Calculated properties

Formula  Space group  Case  Functional  Result
NiRh7Pd2  C2, #5  -  r2SCAN  volume 13.7 Å³ per atom
Hf2TiCu4Si4  C2/m, #12  neutral Si vacancy (V_Si) (next to 6 Cu, 2 Hf and 1 Ti), 33 atoms per supercell, pure elements as reference  r2SCAN  defect formation energy 2.00 eV
Sc2ZrIn  -  (100)-cut slab, ~13 Å thick ({110} of the parent tetragonal lattice)  HISS  density of states within about 0.2 eV of the Fermi level 1.193 states/eV per atom
Pd8Zn2As  Immm  neutral Pd vacancy (next to 8 Pd and 4 Zn), 33-atom cell  HSE06  density of states within about 0.4 eV of the Fermi level 0.265 states/eV per atom
Sr5Ga2Sb  Fmmm, #69  -  r2SCAN  lattice constant a 12.01 Å; lattice constant b 12.01 Å; lattice constant c 15.59 Å
Ga2AlP3  C2, #5  -  HSE06@PBE  calculated band gap 2.28 eV
wurtzite-derived magnesium germanium nitride  -  substitutional In on the Ge site (In_Ge), 1 in every 8 substituted  MVS  net spin moment of the cell 0.928 μB; largest spin moment on one atom 0.149 μB
BaNiO2  Cmcm, #63  substitutional Au on the Ni site (Au_Ni), 1 in every 8 substituted  r2SCAN  net spin moment of the cell 1.001 μB; largest spin moment on one atom 0.200 μB